DFT results

formula & functional & result \\
\hline
Σ3(112) grain boundary in Rh with S at interstitial site 1 and Cl at interstitial site 3 & PET-MAD (a learned potential) & segregation energy per defect -1.07 eV; boundary energy -1.08 J/m²; excess volume 2.36 Å \\
a (11-22) grain boundary in Ru with S in hole 1 and its roomy atom taken out & PET-MAD (a learned potential) & segregation energy per defect -1.34 eV; boundary energy 0.252 J/m²; excess volume 0.740 Å \\
Si/amorphous Mo0.33Si0.67 interface (sample 1) with In in place of Si at site 3 of layer 2 (neighboring atoms: 1 Mo and 4 Si) & a tunnelling model on HSE06+SOC & log10 of the contact resistivity in Ω cm² -8.87 \\
a Σ5(210) grain boundary in Co with P in hole 1 and H in hole 2 & PET-OMATPES (a learned potential) & segregation energy per defect -0.865 eV; boundary energy -0.511 J/m²; excess volume 0.817 Å \\
O→Si⁴⁺→O jump of Pt around site 47 in a-SiO2 model F (Si-O-Si bond angles of 126° and 128°) & PET-MAD (a learned potential) & formation energy relative to the atom in crystalline Si 5.98 eV; energy change in the hop -2.66 eV \\
B for Ge in plane 2 (site 2, with 4 Ge as neighbours) at a contact of amorphous Ti0.50Ge0.50 on Ge, sample 1 & r2SCAN (VASP, relaxed) & segregation energy from the bulk 0.215 eV; shift of the electron barrier 0.211 eV; volume added by the dopant -17.2 Å³ \\
a Σ13(510) grain boundary in W with S in hole 1, in a 2-fold cell & PET-MAD (a learned potential) & segregation energy per defect -3.86 eV; excess volume 0.393 Å \\
O/Re(0001) & BEEF-vdW (Quantum ESPRESSO, free layers: 2, layers: 4) & O adsorption energy at 1/4 ML -3.52 eV; O adsorption energy from 1/4 to 1/2 ML -3.42 eV; O adsorption energy from 1/2 to 1 ML -3.01 eV; upright O vibration at 1/4 ML 516 cm⁻¹ \\
B atom diffusing along Si(0)–Si(II)–O at the model B (001) Si–SiO2 interface (entry 69, 2.34 Å Si–Si bond, 168° Si–O–Si angle) & PET-MAD (a learned potential) & energy change in the hop -0.518 eV; migration barrier 2.06 eV \\
Al for Si in plane 3 (site 4, with 4 Si as neighbours) at a contact of amorphous Ti0.50Si0.50 on Si, sample 17 & PET-MAD (a learned potential, unrelaxed) & segregation energy from the bulk -0.751 eV \\
C impurity occupying Si site 2 in the amorphous Ni0.50Si0.50 contact film on Si (sample 3, neighbouring atoms: 3 Ni and 2 Si) & a tunnelling model on r2SCAN (VASP, relaxed) & log10 of the contact resistivity in Ω cm² -8.90 \\
Σ5(210) Co GB interstitially co-doped with B at position 1 and O at position 2 & PET-OMATPES (a learned potential) & segregation energy per defect -1.64 eV; boundary energy -2.31 J/m²; excess volume 1.43 Å \\
Ga substituting for Ge in plane 5 (site 5, 3 Ge and 1 Si neighbors) at the a-Ti0.50(Si,Ge)0.50/Si0.5Ge0.5 interface, wide sample 3 & a tunnelling model on r2SCAN (VASP, relaxed) & log10 of the contact resistivity in Ω cm² -9.26 \\
B for Si in plane 5 (site 2, with 4 Si as neighbours) at a contact of amorphous Ti0.50Si0.50 on Si, sample 1 & r2SCAN (VASP, relaxed) & segregation energy from the bulk -0.509 eV; shift of the electron barrier 0.850 eV; volume added by the dopant -11.7 Å³ \\
Sn for Si in plane 2 (site 1, with 1 Ti and 4 Si as neighbours) at a contact of amorphous Ti0.50Si0.50 on Si, wide sample 1 & PET-MAD (a learned potential, unrelaxed) & segregation energy from the bulk 0.268 eV \\
Si hopping along Si³⁺-C(for Si³⁺)-O at a Si(001)/SiO2 interface, model B (entry 1: Si-Si 2.26 Å, Si-O-Si 123°) at -3.0% strain & PET-MAD (a learned potential) & formation energy relative to the atom in crystalline Si 4.53 eV; energy change in the hop -2.67 eV \\
P-doped a-Ti0.50(Si,Ge)0.50/Si0.5Ge0.5 contact sample 4 (dopant on Si site 1, plane 2, coordination: 3 Ge + 1 Si) & r2SCAN (VASP, relaxed, force limit: 0.01) & segregation energy from the bulk -0.568 eV; shift of the electron barrier -0.196 eV; volume added by the dopant 0.442 Å³ \\
O on Al(111) under +2% strain & r2SCAN (our DFT code, four layers) & O adsorption energy at 1/4 ML -4.62 eV; O adsorption energy from 1/4 to 1/2 ML -5.10 eV; change in work function at 1/4 ML -0.17 eV; upright O vibration at 1/4 ML 387 cm⁻¹ \\
Ga for Si in plane 4 (site 1, with 4 Si as neighbours) at a contact of amorphous Ti0.50Si0.50 on Si, sample 3 & HSE06+SOC & segregation energy from the bulk -1.10 eV; shift of the electron barrier 0.660 eV \\
P for Ge in the film (site 6, with 7 Ti and 1 Ge as neighbours) at a contact of amorphous Ti0.50Ge0.50 on Ge, sample 1 & r2SCAN (VASP, relaxed) & segregation energy from the bulk -1.94 eV; shift of the electron barrier -0.0102 eV; volume added by the dopant -4.42 Å³ \\
sample 2 of the contact of amorphous Co0.50Si0.50 on silicon with Si replaced by P at plane 4, site 1 (4 Si neighbours) & HSE06 (our DFT code, unrelaxed) & segregation energy from the bulk -0.838 eV; shift of the electron barrier -1.22 eV \\
Sb_Ge at the a-Ti0.50(Si,Ge)0.50/Si0.5Ge0.5 interface (wide sample 9, plane 2, site 7, neighbors: 1 Ti, 2 Ge, 1 Si) & r2SCAN & volume added by the dopant 8.18 Å³; energy left once the dopant is taken out 0.00076 eV; volume change left once the dopant is taken out, in size 0.23 Å³ \\
Σ5(210) grain boundary in molybdenum with carbon replacing the host atom at the small-volume site & r2SCAN & segregation energy per defect -2.48 eV; excess volume 0.494 Å \\
a Σ5(310) grain boundary in Cu with C in hole 1 and S for its tight atom & PET-MAD (a learned potential) & segregation energy per defect -0.326 eV; boundary energy 0.429 J/m²; excess volume 1.08 Å \\
Si(001)/SiO2 interfacial Sb hop (path Si⁰-Si³⁺-O, model B, entry #5, r(Si-Si) = 2.34 Å, θ(Si-O-Si) = 137°, strain +0.4%) & PET-MAD (a learned potential) & energy change in the hop 0.957 eV; migration barrier 1.18 eV \\
O/Tl(0001) & PET-MAD (a learned potential) & O adsorption energy at 1/4 ML -2.48 eV; O adsorption energy from 1/4 to 1/2 ML -2.56 eV; O adsorption energy from 1/2 to 1 ML -1.15 eV; upright O vibration at 1/4 ML 172 cm⁻¹ \\
Σ13(510) grain boundary in W (second structure) with O at interstitial site 1 & PET-MAD (a learned potential) & segregation energy per defect -2.50 eV; excess volume 0.427 Å \\
O-Ge-O migration pathway of Pb at the Si(110)–SiO2 boundary with Ge in place of Si⁴⁺ (structural model D, 158° and 128° Si-O-Si angles around site 32) & PET-MAD (a learned potential) & formation energy relative to the atom in crystalline Si 0.663 eV; migration barrier 0.217 eV \\
sample 2 of the contact of amorphous Mo0.33Si0.67 on silicon with Si replaced by Sn at plane 5, site 1 (4 Si neighbours) & r2SCAN & volume added by the dopant 7.29 Å³; energy left once the dopant is taken out 0.00045 eV; volume change left once the dopant is taken out, in size 0.015 Å³ \\
insertion of AlF into the H3Si–SiH3 bond & ωB97M-V (Psi4) & reaction energy -35.25 kJ/mol; singlet-triplet gap of the attacker 357.28 kJ/mol \\
O_ads on Os(0001) (O2 dose 1000 L, dosing temperature 250 K) & the mean of r2SCAN and BEEF-vdW & adsorption energy of the last O atoms -1.77 eV; mean O adsorption energy -2.13 eV \\
Sn for Si in plane 2 (site 2, with 1 Zr and 4 Si as neighbours) at a contact of amorphous Zr0.50Si0.50 on Si, sample 2 & r2SCAN (VASP, relaxed) & segregation energy from the bulk -0.443 eV; shift of the electron barrier -0.0116 eV; volume added by the dopant 8.82 Å³ \\